Simulation summary

## Nb3Ru4Zn (R-3m, No. 166)
DFT (r2SCAN) results
bulk modulus K: 244 GPa

## CaLaZn (I4mm, No. 107)
MACE-MPA-0 (machine-learned potential) results
bulk modulus K: 30 GPa

## Co2NiPd2 (I4mm, No. 107)
PET-OMat-S (machine-learned potential) results
bulk modulus K: 179 GPa

## Ni2Si3TiZr2 (Cmc21, No. 36)
MACE-MPA-0 (machine-learned potential) results
bulk modulus K: 152 GPa

## MoTi5 (P-3m1, No. 164), on the lattice of V5Mo
DFT (PBEsol) results
bulk modulus K: 242 GPa

## Co2Pt2Ni3 (C2/m)
EAM (force field) results
bulk modulus K: 203 GPa

## ordered In0.6Ga0.4As0.4Sb0.6 (C2, No. 5)
PET-MAD-S 1.6 (machine-learned potential) results
bulk modulus K: 49 GPa

## CdZrO3 (Pnma)
DFT (r2SCAN) results
bulk modulus K: 182 GPa

## Sc4PtPd2Zn (R-3m)
DFT (PBEsol) results
bulk modulus K: 118 GPa

## Ga2MgS2Se2 (C2, No. 5), on the lattice of MgAl2Se2S2
MACE-MPA-0+D3(BJ) (machine-learned potential) results
bulk modulus K: 51 GPa

## CrGaIr (P3m1, No. 156)
MACE-MPA-0 (machine-learned potential) results
bulk modulus K: 170 GPa

## HfIr (P4/mmm)
MACE-MPA-0 (machine-learned potential) results
bulk modulus K: 176 GPa

## AgNbO4Zn (C2, No. 5), C2 order
MACE-MPA-0 (machine-learned potential) results
bulk modulus K: 79 GPa

## Ag7Cd (Fmmm), on the lattice of Ag7In
DFT (PBEsol) results
bulk modulus K: 106 GPa

## Bi2Ca3MgN2Zn2 (Pm, No. 6)
PET-OMat-S (machine-learned potential) results
remark: doubtful: it relaxed to a cell whose proportions differ from the given one's by over 8%
bulk modulus K: 41 GPa

## GePtTa (P21/m, No. 11)
DFT (PBEsol) results
bulk modulus K: 200 GPa